First-principles data

compound & symmetry & case & theory & remark & result & experiment \\
\hline
cubic Zn$_3$Sb$_4$O$_6$F$_6$ & I$\bar{4}$3m & - & hybrid DFT (HSE06) & - & calculated least direct gap 4.61 eV; density 5.36 g/cm³; energy above competing phases -4 meV/atom & - \\
Ni3Ga2Al & P-3m1 & - & DFT (r2SCAN) & - & formation energy -0.5 eV/atom & - \\
cubic Ba$_4$Ta$_6$O$_{19}$ & I23 & - & r²SCANh & - & net magnetic moment 0.0 μB/atom & - \\
Tl2Se & P-3m1 & - & r²SCAN+rVV10 & - & density 8.58 g/cm³; cohesive energy 2.88 eV/atom; states at Fermi level 0.036 per eV per atom & Tl2Se (phase not stated): density 9.05 g/cm³ (298 K), cohesive energy 2.37 eV per atom (heats of formation) \\
trigonal Ca$_3$LaNi$_6$ & P$\bar{3}$m1 & - & a learned potential, on a structure that the potential relaxed and DFT didn't & - & volume by a learned potential, on a structure that it relaxed and DFT didn't 22.45 Å³ per atom; formation energy by a learned potential, on a structure that it relaxed and DFT didn't -0.132 eV per atom; energy above rivals by a learned potential, on a structure that it relaxed and DFT didn't 60 meV per atom & - \\
orthorhombic K$_2$ZnSe$_2$ & Ibam & neutral vacant Zn site (VZn) & r²SCAN+rVV10 & - & change of the net moment by a vacancy 0.00 μB & - \\
orthorhombic GaSnF$_7$ & Imma & - & DFT (r2SCAN) & - & shear modulus 23 GPa; Young's modulus 56 GPa & - \\
monoclinic CsTi$_3$O$_6$ & Cm & - & DFT (r2SCAN) & - & shear modulus 30 GPa; Young's modulus 78 GPa & - \\
Ca2BiTaO6 & R3 & - & DFT (r2SCAN) & - & density 6.66 g/cm³; energy above competing phases 16 meV/atom; cohesive energy 5.96 eV/atom & - \\
monoclinic ZnH(OH) & P2$_1$ & - & DD-r²SCANH with spin-orbit coupling & - & excess of the least direct gap over the band gap by DD-r2SCANH 0.00 eV & - \\
tetragonal Hg$_5$Ga$_2$Se$_8$ & I$\bar{4}$m2 & - & hybrid DFT (HSE06) & - & calculated band gap 0.8 eV & - \\
(1 0 0)-oriented cubic Pr$_{12}$Ni$_6$Tl surface & Im$\bar{3}$ & - & the study of adsorption in BEEF-vdW (on RPBE's structures) & - & spread of the adsorption energy of H over BEEF-vdW's ensemble 0.13 eV; spread of the adsorption energy of CO over BEEF-vdW's ensemble 0.22 eV; spread of the adsorption energy of H less that of CO over BEEF-vdW's ensemble 0.28 eV & - \\
Co7Ir3 & Amm2 & - & DFT (r2SCAN) & - & bulk modulus 212 GPa & - \\
orthorhombic nickel(II) sulfate (NiSO$_4$) & Cmcm & (0 1 1) surface, on: cation & r²SCAN+U & - & adsorption energy of H2O on a metal or metalloid ion -1.39 eV; adsorption energy of NH3 on a metal or metalloid ion -1.66 eV; adsorption energy of H2O on a metal or metalloid ion less that of NH3 0.27 eV & - \\
monoclinic Pt$_8$PTe$_7$ & Cm & - & DFT (r2SCAN) & - & shear modulus 22 GPa; Young's modulus 57 GPa & - \\
Ba2Ge5Si3O18 & P-6 & - & DFT (r2SCAN) & - & density 4.41 g/cm³; energy above competing phases 13 meV/atom; cohesive energy 5.60 eV/atom & - \\
monoclinic mercury titanate (HgTiO$_3$) & P2$_1$/c & - & DFT (r2SCAN) & - & density 7.18 g/cm³; energy above competing phases 64 meV/atom; cohesive energy 4.83 eV/atom & - \\
tetragonal calcium silicon nitride (CaSiN$_2$) & I$\bar{4}$2d & (1 1 0) surface & DFT (r2SCAN) & - & ionization energy 4.6 eV & - \\
zinc-blende AlP & F-43m & - & r²SCAN+rVV10 & - & density 2.35 g/cm³; energy above competing phases -561 meV/atom; cohesive energy 4.37 eV/atom & density 2.4 g/cm³ (cubic, 300 K), cohesive energy 197.6 kcal/mol, or 4.284 eV per atom (atomization energy per formula unit) \\
monoclinic Ca$_5$Si$_2$O$_8$(O$_2$) & P2$_1$/c & (1 0 $\bar{2}$) surface & DFT (r2SCAN) & may be polar & surface energy 1.1 J/m2 & - \\
monoclinic CsKIn$_2$F$_6$ & Cm & - & r²SCAN+rVV10 & - & bulk modulus 35 GPa & - \\
(1 0 2)-oriented tetragonal Y$_2$RuIr surface & P4/mmm & - & DFT (r2SCAN) & - & adsorption energy of whole CH4 in r2SCAN -0.13 eV & - \\
Th5Be4Ga2Si5 & P3m1 & - & DFT (r2SCAN) & - & density 7.69 g/cm³; cohesive energy 5.23 eV/atom; states at Fermi level 0.22 per eV per atom & - \\
tetragonal KBeSb & P4/nmm & - & G0W0@r²SCAN (with r²SCAN's spin-orbit coupling added) & - & calculated least direct gap by G0W0 with spin-orbit coupling 0.76 eV; calculated excess of the least direct gap over the band gap by G0W0 with spin-orbit coupling 0.05 eV & - \\